Computed values

| Crystal | Space group | Case | Method | Remark | Result |
|---|---|---|---|---|---|
| Pt2Mo | Immm, #71 | - | TM | - | mean density of states in a window of roughly ±0.2 eV centred on E_F 0.608 states/eV per atom; mean magnitude of the group velocity on the Fermi surface 5.366 10⁵ m/s |
| FeCo4 | R-3m, #166 | - | HSE06 | - | mean density of states in a window of roughly ±0.2 eV centred on E_F 0.437 states/eV per atom; electron spin polarization in an energy window around E_F -55.89 %; highest spin moment of any atom 3.087 Bohr magnetons |
| Sn4Au4SrBa | P4mm, #99 | - | LDA+U+SOC | doubtful: the k-mesh, or the interpolation on it, may be too coarse | mean density of states in a window of roughly ±0.2 eV centred on E_F 0.445 states/eV per atom |
| Al3CoPtRu | P4mm, #99 | +3% biaxial strain in the (001) plane, other dimensions held | PBEsol | - | mean density of states in a window of roughly ±0.2 eV centred on E_F 0.341 states/eV per atom; electron spin polarization in an energy window around E_F 3.68 %; highest spin moment of any atom 0.395 Bohr magnetons; total energy per atom referenced to zero strain 30.23 meV atom⁻¹; average of the two in-plane principal stresses (tension taken as positive) 11.90 GPa |
| In2La2Ge2O | I4/mmm, #139 | - | LDA+U | - | mean density of states in a window of roughly ±0.2 eV centred on E_F 0.551 states/eV per atom |
| IrTaTi2 | Ama2, #40 | - | vdW-DF-C09 | - | mean density of states in a window of roughly ±0.2 eV centred on E_F 1.013 states/eV per atom |
| FeGeOS | P4/nmm, #129 | - | LDA | - | mean density of states in a window of roughly ±0.2 eV centred on E_F 0.688 states/eV per atom; electron spin polarization in an energy window around E_F -46.82 %; highest spin moment of any atom 3.033 Bohr magnetons |
| BiTe | Fm-3m | - | SCAN | - | mean density of states in a window of roughly ±0.2 eV centred on E_F 0.672 states/eV per atom; mean magnitude of the group velocity on the Fermi surface 13.96 10⁵ m/s |
| HgTe (mercuric telluride) | P63/mmc, #194 | - | optPBE-vdW | - | mean density of states in a window of roughly ±0.2 eV centred on E_F 0.605 states/eV per atom; mean magnitude of the group velocity on the Fermi surface 2.284 10⁵ m/s |
| PtFe7 | Pmmm, #47 | - | HSE06 | - | mean density of states in a window of roughly ±0.2 eV centred on E_F 0.357 states/eV per atom; electron spin polarization in an energy window around E_F -38.14 %; VRH shear modulus G 31.24 GPa; E_Hill 87.82 GPa; highest spin moment of any atom 3.305 Bohr magnetons; Voigt-Reuss-Hill Poisson ratio ν_VRH 0.406 |
| Mn2Ti | Fd-3m, #227 | spins parallel | r2SCAN | - | mean density of states in a window of roughly ±0.2 eV centred on E_F 0.667 states/eV per atom; electron spin polarization in an energy window around E_F 78.22 %; highest spin moment of any atom 1.854 Bohr magnetons |
| SnInTa4C2 | P-6m2, #187 | - | HSE06 | - | mean density of states in a window of roughly ±0.2 eV centred on E_F 0.349 states/eV per atom; VRH shear modulus G 101.9 GPa; E_Hill 259.5 GPa; elastic constant C11 315.0 GPa; elastic constant C12 99.59 GPa; elastic constant C13 145.2 GPa |
| Zn3Co2MgSi2 | P3m1, #156 | on the lattice of MgRh2Zn3Si2 | OFR2 | - | mean density of states in a window of roughly ±0.2 eV centred on E_F 0.368 states/eV per atom |
| PbSn2ZnSe4 | P2/m | - | HSE06 | - | mean density of states in a window of roughly ±0.2 eV centred on E_F 0.038 states/eV per atom |
| Zn5Pd4Rh | P4/mmm, #123 | +2% uniaxial strain along [001] | vdW-DF2 | - | mean density of states in a window of roughly ±0.2 eV centred on E_F 0.360 states/eV per atom; total energy per atom referenced to zero strain 1.110 meV atom⁻¹; uniaxial stress (+ tensile, − compressive) 1.266 GPa |
| Mg2Ir2Ga3 | C2/m | +1.2% biaxial strain in the (001) plane | LDA | - | mean density of states in a window of roughly ±0.2 eV centred on E_F 0.383 states/eV per atom |
| WC-type zirconium monotelluride | - | -3% uniaxial strain along [1-100] | HSE06 | - | mean density of states in a window of roughly ±0.2 eV centred on E_F 0.074 states/eV per atom |
| YNbGe | I4/mmm | - | LDA+SOC | - | mean density of states in a window of roughly ±0.2 eV centred on E_F 1.137 states/eV per atom |
| Sr3Zn2Sn2 | Immm | -3% biaxial strain in the (001) plane | r2SCAN | - | mean density of states in a window of roughly ±0.2 eV centred on E_F 0.544 states/eV per atom; total energy per atom referenced to zero strain 14.82 meV atom⁻¹; average of the two in-plane principal stresses (tension taken as positive) -2.402 GPa |
| Mn2PtNi6 | C2/m | - | AM05 | - | mean density of states in a window of roughly ±0.2 eV centred on E_F 1.450 states/eV per atom; electron spin polarization in an energy window around E_F -21.04 %; highest spin moment of any atom 3.288 Bohr magnetons |
| ordered In0.6Al0.4As | R-3m, #166 | - | WC | - | mean density of states in a window of roughly ±0.2 eV centred on E_F 0.532 states/eV per atom |
| AlK2F6 | P-3m1, #164 | at 5 GPa | PBEsol | - | mean density of states in a window of roughly ±0.2 eV centred on E_F 1.356 states/eV per atom |
| Ag2Cu2Zn | R-3m | on the lattice of Pt2Cu2Zn | r2SCAN | - | mean density of states in a window of roughly ±0.2 eV centred on E_F 0.258 states/eV per atom |
| Co5Fe | Cmmm, #65 | - | PBEsol | - | mean density of states in a window of roughly ±0.2 eV centred on E_F 0.990 states/eV per atom; electron spin polarization in an energy window around E_F -65.30 %; VRH shear modulus G 103.8 GPa; E_Hill 271.6 GPa; highest spin moment of any atom 2.591 Bohr magnetons; Voigt-Reuss-Hill Poisson ratio ν_VRH 0.308 |
| PtHf3 | Cmcm, #63 | - | r2SCAN | - | mean density of states in a window of roughly ±0.2 eV centred on E_F 1.032 states/eV per atom |
| ordered Ti0.5Hf0.5N | R-3m, #166 | at 4 GPa | LAK | - | mean density of states in a window of roughly ±0.2 eV centred on E_F 0.382 states/eV per atom; mean magnitude of the group velocity on the Fermi surface 6.571 10⁵ m/s |
| In2S2Te | Immm, #71 | on the lattice of Sc2S2Te | PBEsol | - | mean density of states in a window of roughly ±0.2 eV centred on E_F 0.257 states/eV per atom |
| MoTiNbS6 | P3m1, #156 | - | rVV10 | - | mean density of states in a window of roughly ±0.2 eV centred on E_F 0.498 states/eV per atom |
| PtBaN | P42/mmc, #131 | - | BEEF-vdW | - | mean density of states in a window of roughly ±0.2 eV centred on E_F 0.328 states/eV per atom |
| AlCdPdHf | F-43m, #216 | - | MS-PBEl | - | mean density of states in a window of roughly ±0.2 eV centred on E_F 0.350 states/eV per atom; mean magnitude of the group velocity on the Fermi surface 6.766 10⁵ m/s |
| Al5NAs3Sb | Cm | - | HSE06 | - | mean density of states in a window of roughly ±0.2 eV centred on E_F 0.021 states/eV per atom |
| SnCu5 | Cmmm, #65 | - | PBEsol | - | mean density of states in a window of roughly ±0.2 eV centred on E_F 0.285 states/eV per atom |